crystal & case & theory & remark & result \\
\hline
amorphous SiO2 with 4.1 OH per nm² & reaction (O)2ZrCl2* + H2O → (O)2ZrCl(OH)* + HCl (co-reactant's ligand exchange; following O-H* + ZrCl4 → O-ZrCl3* + HCl and then O-H* + O-ZrCl3* → (O)2ZrCl2* + HCl; the grafted Zr is bonded to two O and one OH of the surface), 1.45 nm² cell & transition-state theory on r2SCAN+rVV10 & this method missed its lab check on barriers; one patch of a glass that a learned potential made; the products lie above the transition state & log10 of the rate of crossing the barrier in s⁻¹ (from the gas at 1 Torr, per free site, 300 °C) 4.0; log10 of the rate of crossing the barrier in s⁻¹ (from the gas at 1 Torr, per free site, 400 °C) 3.7; log10 of the rate constant of crossing the barrier in s⁻¹ (from the adsorbed state, 100 °C) 1.6; log10 of the rate constant of crossing the barrier in s⁻¹ (from the adsorbed state, 200 °C) 3.7; log10 of the rate constant of crossing the barrier in s⁻¹ (from the adsorbed state, 300 °C) 5.1; log10 of the rate constant of crossing the barrier in s⁻¹ (from the adsorbed state, 400 °C) 6.1 \\
Ge(100)-(2×1), with one H on each dimer atom & reaction Ge-H* + SiH2Cl2 → Ge-SiH2Cl* + HCl (ligand exchange on a hydrogen-ended surface), 1.28 nm² cell & transition-state theory on HSE06-D3(BJ)//r2SCAN+rVV10 & not checked against measurements & log10 of the rate of crossing the barrier in s⁻¹ (from the gas at 1 Torr, per free site, 100 °C) -15.0; log10 of the rate of crossing the barrier in s⁻¹ (from the gas at 1 Torr, per free site, 200 °C) -11.4; log10 of the rate of crossing the barrier in s⁻¹ (from the gas at 1 Torr, per free site, 300 °C) -9.0; log10 of the rate of crossing the barrier in s⁻¹ (from the gas at 1 Torr, per free site, 400 °C) -7.3; log10 of the rate constant of crossing the barrier in s⁻¹ (from the adsorbed state, 100 °C) -9.2; log10 of the rate constant of crossing the barrier in s⁻¹ (from the adsorbed state, 200 °C) -4.5 \\